First-principles data

With r2SCAN+rVV10, we obtain for P42/mnm RuO2(100) on F-43m GaN(110) a shortest nearest-neighbor distance across the interface of 1.86 Å and an interface dipole potential of 0.314 eV. With r2SCAN+rVV10 with HSE06 band edges, we obtain for P63/mmc Hf3Al3C5(0001) on R-3m CuInO2(11-20) (remark: this method failed a lab check: a barrier's change between two metals on one substrate) an electron barrier height of -0.00369 eV and a hole barrier height of 1.69 eV. Calculations on Ge(110) (Fd-3m) on top of SiGe(110) (F-43m) with r2SCAN+rVV10 yield an ideal work of separation of 2.97 J m⁻², a shortest nearest-neighbor distance across the interface of 2.39 Å and an interface dipole potential of 0.0340 eV. With r2SCAN+rVV10 with HSE06's edges, we obtain for In3 Sn1 Te4 Zr4 (space group #111) (partner: SrTiO3(001)) an n-type Schottky barrier height on SrTiO3(001) (r2SCAN+rVV10 with HSE06 band edges) of 1.82 eV and a ΦBp at the SrTiO3(001) interface (r2SCAN+rVV10, HSE06 band edges) of 1.54 eV. With r2SCAN+rVV10, we obtain for TaP(001) (I41md) on top of In2O3(100) (Ia-3), coincidence cell 2 a shortest nearest-neighbor distance across the interface of 1.78 Å. Calculations on ZnSe(111)A (F-43m) on top of CdBr2(0001) (P63mc) [4H polytype] with r2SCAN+rVV10 yield an ideal work of separation of 0.280 J m⁻², a shortest nearest-neighbor distance across the interface of 3.13 Å and an interface dipole potential of 0.465 eV. Calculations on MgTe(10-10) (P63mc) on top of Mg2Ge(111) (Fm-3m) with r2SCAN+rVV10 yield an ideal work of separation of 0.795 J m⁻², a shortest nearest-neighbor distance across the interface of 2.71 Å and an interface dipole potential of 1.22 eV. Calculations on PdTe(10-10) (P63/mmc) on top of Ga2O3(100) (C2/m) with r2SCAN+rVV10 (remark: this method failed a lab check: work of separation) yield an ideal work of separation of 0.320 J m⁻².